r2SCAN ΔSCF on r2SCAN+rVV10 geometries run on AlN(0001) with 0.75 ML OH and 0.25 ML H₂O together capping every top Al atom, N atom (bonded to 2 C and Hf) of intact adsorbed Hf(NMe2)4, coverage 1.00 per nm² (remark: its lab check passed, but had no case like this; the slab has an unscreened polarization field; the surface is metastable, as it has a lower form; at best metastable, as a reacted form is lower) finished: final-state relaxation term in BE(N 1s) − BE(substrate N 1s) = 0.58 eV
r2SCAN-D4//ωB97X-D3(BJ) run on pyridine⁺ + Pt(CO)₃ + 2 e⁻ channel of gas-phase electron-impact ionization of Pt(CO)₃(py), py: pyridine (remark: not checked against measurements) finished: reaction threshold energy from thermochemistry at 0 K = 9.25 eV
RPBE//rev-vdW-DF2 run on the reaction Ti(CH3CH(CH3)O)4* → Ti(CH3CH(CH3)O)3(CH3C(CH3)O)* + H* on Si-terminated C54-TiSi2(111) precovered with 13.2 H per nm², 1.82 nm² cell (remark: the surface itself rearranges; the layer has a lower arrangement that the search missed; the layer rearranges into a higher form than its reference, and a lower one may exist; the search may have missed a lower arrangement of the layer; may include a further rebuilding of the surface; the reactant is unbound in this method, so this means little) finished: ETS − EIS, with the adsorbed reactant as initial state = 1.98 eV
r2SCAN+rVV10 run on Ge(100)-p(2×2) (clean, buckled dimers), Si atom (in SiH3; bonded to 3 H, and to Ge of the surface) of the adsorbed product of the step SiH3(NiPr2) → SiH3* + NiPr2*, coverage 0.78 per nm² (remark: the product may have lower forms) finished: bond distance R(Si–H) = 1.49 angstrom, distance from adsorbate Si to the bonded surface Ge atom = 2.38 angstrom, vertical distance above the highest heavy atom of the adsorbate-free surface = 1.7 angstrom
r2SCAN run on BN (F-43m), V substituting for B at an undissociated screw dislocation, Burgers vector 1/2⟨110⟩, line along ⟨110⟩, lowest core structure found, one defect per 10.2 Å of line finished: nearest-neighbor distance of V at the dislocation core, charge state 0 = 1.81 angstrom, Löwdin atomic charge of V at the dislocation core (defect charge state 0) = 1.16 e, local magnetic moment of V at the dislocation core, charge state 0 (Hirshfeld partitioning) = 1.63 Bohr magnetons, separation between the most favourable binding site and the centre of the dislocation core in charge state 0 = 2.4 angstrom, excess Voronoi cell volume in the defect-free core at its preferred segregation site (charge state 0) = 4.6 %
r2SCAN run on near-interface Si dangling bond backed by three O, SiO₂ on Si(001), 3.1 Å into the amorphous SiO2 from interface 1, total charge 0, reaction: Si-Cl + H2O → Si-OH + HCl (remark: one path at one site in one model; the reactants have a lower arrangement; not checked against measurements) finished: ΔEIS relative to a lone neutral passivated DB and H₂O gas = 0.24 eV
HSE06 run on a Si vacancy near the interface of SiO2 on Si0.75Ge0.25(110) strained to Si, 6.7 Å into the Si0.75Ge0.25 from interface 1, at a site bonded to 2 Ge + 2 Si (remark: one site in one model; this method missed its lab check) finished: vertical transition level relative to the valence band maximum of Si₀.₇₅Ge₀.₂₅, q = 0 → -1 = 0.72 eV, Franck-Condon relaxation energy in charge state -1 after the vertical transition from 0 = 0.18 eV, vertical transition level relative to the valence band maximum of Si₀.₇₅Ge₀.₂₅, q = -1 → 0 = 0.34 eV, Franck-Condon relaxation energy in charge state 0 after the vertical transition from -1 = 0.21 eV, 1D configuration coordinate offset ΔQ, charge states 0/-1 = 4.0 amu^½ Å
r2SCAN+rVV10//rev-vdW-DF2 run on the reaction SiH2Cl2* → SiH2Cl* + Cl* on Si-terminated IrSi(011) (axes b < a < c) precovered with 5.1 F per nm², 1.57 nm² cell (remark: the same calculation in rev-vdW-DF2 missed its lab check on clean surfaces' barriers; it may split as it lands; only an estimate, as no saddle converged) finished: ETS − EIS, with the adsorbed reactant as initial state = 0.72 eV